Computed values

compound, case, method, remark, result
gaseous Ir(CO)2, name: dicarbonyliridium, ωB97M-V//ωB97X-D3(BJ), -, Ir 5d weight in the excess-electron MO of the relaxed anion 76 %; Ir 6s weight in the excess-electron MO of the relaxed anion 21 %; root-mean-square orbital radius r_rms of the excess electron (relaxed anion) 1.4 Å
gaseous Ir(chd), "name: (1,3-cyclohexadiene)iridium", ωB97M-V//ωB97X-D3(BJ), -, Ir 5d weight in the excess-electron MO of the relaxed anion 51 %; C 2p weight in the excess-electron MO of the relaxed anion 35 %; fraction of the excess-electron orbital not spanned by the occupied free-atom shells at the anion equilibrium geometry 12 %; root-mean-square orbital radius r_rms of the excess electron (relaxed anion) 1.9 Å
gaseous Ir(CO)(PF3), name: carbonyl(trifluorophosphine)iridium, ωB97M-V//ωB97X-D3(BJ), -, Ir 5d weight in the excess-electron MO of the relaxed anion 72 %; Ir 6s weight in the excess-electron MO of the relaxed anion 17 %; root-mean-square orbital radius r_rms of the excess electron (relaxed anion) 1.4 Å
gaseous Ir(OAc)3, name: tris(acetato)iridium, ωB97M-V//ωB97X-D3(BJ), -, Ir 5d weight in the excess-electron MO of the relaxed anion 81 %; O 2p weight in the excess-electron MO of the relaxed anion 13 %; root-mean-square orbital radius r_rms of the excess electron (relaxed anion) 1.4 Å
gaseous IrF6, name: iridium hexafluoride, ωB97M-V//ωB97X-D3(BJ), -, Ir 5d weight in the excess-electron MO of the relaxed anion 59 %; F 2p weight in the excess-electron MO of the relaxed anion 39 %; root-mean-square orbital radius r_rms of the excess electron (relaxed anion) 1.4 Å
gaseous Ir(EtCp)(CO), name: carbonyl(ethylcyclopentadienyl)iridium, ωB97M-V//ωB97X-D3(BJ), -, Ir 5d weight in the excess-electron MO of the relaxed anion 52 %; C 2p weight in the excess-electron MO of the relaxed anion 38 %; O 2p weight in the excess-electron MO of the relaxed anion 8 %; root-mean-square orbital radius r_rms of the excess electron (relaxed anion) 1.9 Å
gaseous Ir(CO)(PMe3), name: carbonyl(trimethylphosphine)iridium, ωB97M-V//ωB97X-D3(BJ), -, Ir 5d weight in the excess-electron MO of the relaxed anion 78 %; Ir 6s weight in the excess-electron MO of the relaxed anion 12 %; P 3p weight in the excess-electron MO of the relaxed anion 4 %; root-mean-square orbital radius r_rms of the excess electron (relaxed anion) 1.5 Å
gaseous IrCl2(OH), name: dichloro(hydroxo)iridium, ωB97M-V//ωB97X-D3(BJ), -, Ir 5d weight in the excess-electron MO of the relaxed anion 71 %; Cl 3p weight in the excess-electron MO of the relaxed anion 14 %; Ir 6s weight in the excess-electron MO of the relaxed anion 9 %; root-mean-square orbital radius r_rms of the excess electron (relaxed anion) 1.5 Å
gaseous IrCl(CO)2, name: dicarbonylchloroiridium, ωB97M-V//ωB97X-D3(BJ), -, Ir 5d weight in the excess-electron MO of the relaxed anion 38 %; C 2p weight in the excess-electron MO of the relaxed anion 20 %; C 2s weight in the excess-electron MO of the relaxed anion 15 %; O 2p weight in the excess-electron MO of the relaxed anion 9 %; Cl 3p weight in the excess-electron MO of the relaxed anion 8 %; fraction of the excess-electron orbital not spanned by the occupied free-atom shells at the anion equilibrium geometry 9 %
gaseous Ir(Me-amd)(C2H4), "name: (N,N'-dimethylacetamidinato)(ethylene)iridium", ωB97M-V//ωB97X-D3(BJ), -, Ir 5d weight in the excess-electron MO of the relaxed anion 69 %; Ir 6s weight in the excess-electron MO of the relaxed anion 23 %; C 2p weight in the excess-electron MO of the relaxed anion 6 %; root-mean-square orbital radius r_rms of the excess electron (relaxed anion) 1.5 Å
gaseous IrH2F, name: fluorodihydridoiridium, ωB97M-V//ωB97X-D3(BJ), -, Ir 5d weight in the excess-electron MO of the relaxed anion 66 %; Ir 6s weight in the excess-electron MO of the relaxed anion 29 %; root-mean-square orbital radius r_rms of the excess electron (relaxed anion) 1.4 Å
gaseous IrCp(CO), name: carbonyl(cyclopentadienyl)iridium, ωB97M-V//ωB97X-D3(BJ), -, Ir 5d weight in the excess-electron MO of the relaxed anion 54 %; C 2p weight in the excess-electron MO of the relaxed anion 36 %; O 2p weight in the excess-electron MO of the relaxed anion 7 %; root-mean-square orbital radius r_rms of the excess electron (relaxed anion) 1.9 Å
gaseous Ir(NMe2)2, name: bis(dimethylamido)iridium, ωB97M-V//ωB97X-D3(BJ), -, Ir 5d weight in the excess-electron MO of the relaxed anion 83 %; Ir 6s weight in the excess-electron MO of the relaxed anion 13 %; root-mean-square orbital radius r_rms of the excess electron (relaxed anion) 1.4 Å
gaseous IrCl2, name: iridium dichloride, ωB97M-V//ωB97X-D3(BJ), -, Ir 5d weight in the excess-electron MO of the relaxed anion 94 %; Cl 3p weight in the excess-electron MO of the relaxed anion 5 %; root-mean-square orbital radius r_rms of the excess electron (relaxed anion) 1.2 Å
gaseous IrBr3, name: iridium tribromide, ωB97M-V//ωB97X-D3(BJ), a ground state's spin is unsure, Ir 5d weight in the excess-electron MO of the relaxed anion 68 %; Br 4p weight in the excess-electron MO of the relaxed anion 31 %; root-mean-square orbital radius r_rms of the excess electron (relaxed anion) 1.8 Å